[PBE+D3(BJ)] BaPbSn2O6 [Amm2, no. 38], (001)-plane biaxial strain: -1% (remark: doubtful): hole mass (harmonic mean over directions) = 1.403 m_e
[PBEsol] ZnSnPAs [I212121, no. 24]: hole mass (harmonic mean over directions) = 0.065 m_e, shear modulus (Hill average) = 36.36 GPa, Young's modulus (Hill average) = 92.35 GPa, Poisson's ratio (Hill average) = 0.270, longitudinal speed of sound in a polycrystal = 4.755 km/s
[PBE] CaPbTi2O6 [P4mm, no. 99]: hole mass (harmonic mean over directions) = 0.796 m_e
[LDA] RbKH4N2 [Pm, no. 6], +1.5% axial strain in the [100] direction (remark: doubtful): hole mass (harmonic mean over directions) = 1.458 m_e
[r2SCAN+D3(BJ)] ZnCdGaSc3O8 [R3m, no. 160] (remark: doubtful): hole mass (harmonic mean over directions) = 1.673 m_e
[r²SCAN] cadmium metastannate [C2/m, no. 12], +2.4% axial strain in the [010] direction (remark: doubtful): hole mass (harmonic mean over directions) = 2.366 m_e
[PBEsol] Na3AsSe3 [P213], -1.2% biaxial strain in the (001) plane (remark: doubtful: the k-points may have missed a band edge, or a crossing of bands): hole mass (harmonic mean over directions) = 1.855 m_e
[PBEsol] Mg2CrWO8 [Amm2, no. 38]: hole mass (harmonic mean over directions) = 2.458 m_e
[PBE] InScAl2Sb4 [Pmm2, no. 25]: hole mass (harmonic mean over directions) = 0.315 m_e
[WC] PbTiO2Te [P4mm]: hole mass (harmonic mean over directions) = 0.484 m_e
[LDA] boron nitride [Fmm2, no. 42], +1.2% axial strain in the [100] direction: hole mass (harmonic mean over directions) = 0.902 m_e, energy relative to the unstrained cell = 3.312 meV/atom, uniaxial stress, positive in tension = 9.948 GPa
[PBE+D3] Ga4Te3S [P3m1, no. 156]: hole mass (harmonic mean over directions) = 0.354 m_e, shear modulus (Hill average) = 15.18 GPa, Young's modulus (Hill average) = 38.23 GPa, elastic constant C11 = 72.27 GPa, elastic constant C12 = 20.01 GPa